## a single Al adatom on Nb(100)
RPBE results
remark: the same calculation in r2SCAN+rVV10 missed its lab check on metal adatoms
Eb of the adatom relative to the free atom (negative = bound): -3.843 eV

## amorphous In-Ga-Zn oxide (In:Ga:Zn = 3:2:1), O atom (bonded to 4 In at 2.16 to 2.24 Å), defect-free, quenched sample 7
LAK on r²SCAN geometries results
remark: such values missed their lab check; a learned potential made the glass
¹⁷O NMR quadrupolar coupling parameter C_Q: 1.00 MHz

## the reaction Ru(CH3)Cp(CO)2* → Ru(cyclo[CCHCHCHCH])(CH3)(CO)2* + H* on Ru(0001)
harmonic transition-state theory on r²SCAN+rVV10//rev-vdW-DF2 results
remark: the same calculation in rev-vdW-DF2 missed its lab check on barriers; a ligand is bound by another atom than usual; an adsorbate's ring lies on the surface, and has nearly left its metal; it probably has a faster way to split
lg(k_rev/s⁻¹) at 300 °C, site-normalised, unit coverages: -3.7

## V_Ga near the SiO2/GaN(1-100) interface, interface 2, 4.3 Å into GaN, 4×N coordination
HSE06 hybrid DFT results
remark: one site in one model; a metastable level; the defect moves or rebonds away from this site; not converged with the cell's size; this method missed its lab check
position of the vertical +2 → +1 level above the top of the valence band of GaN: 1.90 eV
Franck-Condon relaxation energy in charge state +1 after the vertical transition from +2: 1.01 eV
position of the vertical +1 → +2 level above the top of the valence band of GaN: 0.03 eV
Franck-Condon relaxation energy in charge state +2 after the vertical transition from +1: 0.86 eV
mass-weighted displacement ΔQ between charge states +2 and +1: 4.4 amu^½ Å

## unsupported 6-cation-layer ZrO2 (-111) slab cleaved from the monoclinic P21/c phase, no surface passivation, In incorporated on Zr sites of the uppermost cation layer, 2 per 44 Å² cell along with 1 oxygen vacancy
r²SCAN+rVV10 results
remark: not checked against measurements
solution energy per indium atom from bixbyite In2O3, releasing monoclinic ZrO2: 0.181 eV per In
ΔE_vac(doped) − ΔE_vac(undoped) with ΔE_vac taken as dopant-side face minus far face: -0.49 eV

## polar orthorhombic HfO2 whose cation sites are 12.5% Y and 6.25% Ti, with 3.12% of the O sites vacant to compensate, zero stress, single Hf26Y4Ti2O62 SQS, homogeneous polarization switching via the tetragonal phase
HSE06 on r²SCAN+rVV10 geometries results
remark: not checked against measurements; the polar phase is strongly distorted; the tetragonal structure is distorted; the reversed state isn't stable
ΔE‡ to reach the t phase: 37.5 meV per formula unit

## cubic Y2O3, H_i-Hf_Y associate, defect charge -1, C1 point symmetry
HSE06 at r²SCAN's lattice results
mean separation of the defect's hydrogen atom from 4 neighbouring yttrium atoms: 2.315 angstrom

## Mg-Sn co-doped h-BN-like AlN (25% Mg, 25% Sn of cation sites), constrained to be planar, unstressed, disorder represented by a single Al24Mg12Sn12N48 quasirandom cell
r2SCAN meta-GGA results
remark: not checked against measurements
lattice parameter a: 3.464 angstrom
c-axis length: 4.398 angstrom